{"formula": "Ce-alloyed polar Pca2₁ ZrO2 with Ce on 12.5% of cation sites", "case": "(001) layer under equibiaxial strain of -2%, one Zr28Ce4O64 special quasi-random cell, domain-wall-free switching through Pbcm with oxygen displaced across the cation layers", "xc": "DFT (r2SCAN)", "remark": "the same calculation in r2SCAN+rVV10 missed its lab check; real films switch at far lower fields", "intrinsic Ec from the steepest slope of the path (forward) [MV/cm]": 13.8, "Ec (intrinsic, max. path slope, backward) [MV/cm]": 13.5}
{"formula": "wurtzite GaN with 16.7% Zn and 16.7% Si on the cation sublattice", "case": "(0001) film with εxx = εyy = +2% in the film plane, one Ga32Zn8Si8N48 SQS supercell, all dipoles reversed together via the layered hexagonal structure", "xc": "DFT (r2SCAN)", "remark": "the same calculation in r2SCAN+rVV10 missed its lab check; real films switch at far lower fields", "intrinsic Ec from the steepest slope of the path (forward) [MV/cm]": 39.8, "Ec (intrinsic, max. path slope, backward) [MV/cm]": 40.2}
{"formula": "polar orthorhombic (Pca21) HfO2 with Sc on 12.5% of the cation sites and compensating vacancies on 3.12% of the O sites", "case": "(111)-oriented film at 0% epitaxial strain, biaxial, one Hf28Sc4O62 special quasirandom structure, uniform switching in which polar layers become spacers and vice versa", "xc": "DFT (r2SCAN)", "remark": "the same calculation in r2SCAN+rVV10 missed its lab check; real films switch at far lower fields", "intrinsic Ec from the steepest slope of the path (forward) [MV/cm]": 11.0, "Ec (intrinsic, max. path slope, backward) [MV/cm]": 11.5}
{"formula": "polar orthorhombic (Pca21) Hf0.5Zr0.5O2 with Sr on 3.12% of the cation sites and compensating vacancies on 1.56% of the O sites", "case": "(001)-oriented film at -3% epitaxial strain, biaxial, one Zr16Hf15SrO63 special quasirandom structure, uniform switching in which polar layers become spacers and vice versa", "xc": "DFT (PBEsol)", "remark": "the same calculation in r2SCAN+rVV10 missed its lab check; real films switch at far lower fields", "intrinsic Ec from the steepest slope of the path (forward) [MV/cm]": 11.4, "Ec (intrinsic, max. path slope, backward) [MV/cm]": 9.8}
{"formula": "polar orthorhombic (Pca21) ZrO2 with Ga on 6.25% of the cation sites and compensating vacancies on 1.56% of the O sites", "case": "(001)-oriented film at -3% epitaxial strain, biaxial, one Zr30Ga2O63 special quasirandom structure, uniform switching in which polar layers become spacers and vice versa", "xc": "r2SCAN+rVV10", "remark": "this method missed its lab check; real films switch at far lower fields", "intrinsic Ec from the steepest slope of the path (forward) [MV/cm]": 10.1, "Ec (intrinsic, max. path slope, backward) [MV/cm]": 6.1}
{"formula": "wurtzite AlN with 12.5% Zn and 4.17% W on the cation sublattice", "case": "0 GPa, one Al40Zn6W2N48 quasirandom supercell, spatially uniform +P to −P switching through P6_3/mmc", "xc": "DFT (r2SCAN)", "remark": "the same calculation in r2SCAN+rVV10 missed its lab check; real films switch at far lower fields", "intrinsic Ec from the steepest slope of the path (forward) [MV/cm]": 25.5, "Ec (intrinsic, max. path slope, backward) [MV/cm]": 25.5}